| Formula | Space group | System | Theory | Remark | Result |
|---|---|---|---|---|---|
| BaYLaPdO5 | P4/mbm | random solid solution | HSE | - | computed band gap 4.0 eV |
| vendidaite (Al2(SO4)(OH)3Cl·6H2O) | - | (11-1) surface, terminated by O (out of OH2) over H, 2 H (out of OH2) and H, from the bulk band edges | r2SCAN+rVV10 | - | electron affinity 1.8 eV |
| orthorhombic Sc3CS2 | Immm | (001) surface, terminated by S over Sc | r²SCAN | - | change in distance of the outermost S atoms from the slab midplane on relaxation 0.03 angstrom |
| Bi2Se3 | C2/m | (40-1) surface, ending in Se over Bi, Se, Bi and Se, from the bulk band edges | r2SCAN+rVV10 | - | electron affinity 4.6 eV |
| Mn3IrGe | P213 | dilute P solute | r²SCAN | it replaces Ge | heat of solution ΔH_sol at the solubility limit 0.72 eV; volume change of the host lattice -4.4 Å³ per solute atom |
| BaPdSi3 | I4mm | (101) surface, ending in half a plane of Ba over Si and Si | r²SCAN | - | work function φ 2.4 eV |
| orthorhombic CaMgB14 (calcium magnesium boride) | Imma | Mg monovacancy (V_Mg) | r2SCAN with HSE06 band edges | - | double donor level (+/2+) above Ev 0.24 eV; double donor level (+/2+) below Ec 1.54 eV; donor level (0/+) above Ev 0.73 eV; donor ionization energy (0/+) 1.04 eV; acceptor ionization energy (-/0) 0.81 eV; acceptor level (-/0) below Ec 0.96 eV |
| Si2N2O | - | diffusion of interstitial Co, orthorhombic, charge state +1, unpaired electrons: 2 | RPA+ on r2SCAN's orbitals | this method missed its lab check | migration barrier along [0 0 1] 0.35 eV |